We ran r2SCAN meta-GGA on the (100) surface of Mg6TiO8 (space group Fm-3m) and found that its surface formation energy is 1.06 J m⁻².
We ran r2SCAN+rVV10 on the (114) surface plane of tetragonal In5Bi3O (indium bismuth oxide) (space group I4/mcm, tetragonal) (remark: perhaps lowered by a distortion) and found that its surface formation energy is 0.48 J m⁻².
When the (111) surface of Ni3Al2Ge (space group P4/mmm) (no spin) is calculated with r2SCAN meta-GGA, the surface formation energy is 1.32 J m⁻².
When the (13-1) surface plane of monoclinic SnSi9 (tin silicide) (space group C2/m, monoclinic) is calculated with r2SCAN meta-GGA, the surface formation energy is 1.33 J m⁻².
When the (011) surface plane of orthorhombic CaTa2O6 (calcium tantalum oxide) (space group Pmc2_1, orthorhombic) is calculated with r2SCAN meta-GGA, the surface formation energy is 1.14 J m⁻².
When the (100) surface plane of cubic CuAl5O8 (copper aluminum oxide) (space group F-43m, cubic) is calculated with r2SCAN meta-GGA, the surface formation energy is 1.00 J m⁻².
We ran r2SCAN meta-GGA on the monoclinic K2TlIn9Ga6O24 (001) surface (space group C2/m, monoclinic) (remark: may be polar) and found that its surface formation energy is 2.06 J m⁻².
When the (011) surface of SnP2N4 (space group Pna21) is calculated with r2SCAN+rVV10, the surface formation energy is 1.42 J m⁻².
When the (111) surface plane of orthorhombic Ta2Ga3As (tantalum gallium arsenide) (space group Amm2, orthorhombic) is calculated with r2SCAN meta-GGA, the surface formation energy is 1.45 J m⁻².
We ran r2SCAN+rVV10 on the monoclinic InTeI (101) surface (space group P2_1/c, monoclinic) and found that its surface formation energy is 0.22 J m⁻².
We ran r2SCAN+rVV10 on the cubic intermetallic PdPtIn2 (111) surface (space group Fm-3m, cubic) and found that its surface formation energy is 1.21 J m⁻².
We ran r2SCAN+rVV10 on the (310) surface plane of tetragonal Li5Bi4S9 (lithium bismuth sulfide) (space group I4/mmm, tetragonal) and found that its surface formation energy is 0.39 J m⁻².
We ran r2SCAN meta-GGA on the (201) surface of Ti2TcFe (space group P4/mmm) and found that its surface formation energy is 2.70 J m⁻².
When the triclinic Cd15PbGe8Si8P32 (10-1) surface (space group P1, triclinic) is calculated with r2SCAN meta-GGA (remark: may be polar), the surface formation energy is 0.71 J m⁻².
When the (0001) surface of Y4CuAu3Si4 (space group P63/mmc) is calculated with r2SCAN meta-GGA, the surface formation energy is 1.58 J m⁻².
When the monoclinic Ag5MgBeAl5Te12 (001) surface (space group C2, monoclinic) is calculated with r2SCAN meta-GGA, the surface formation energy is 0.33 J m⁻².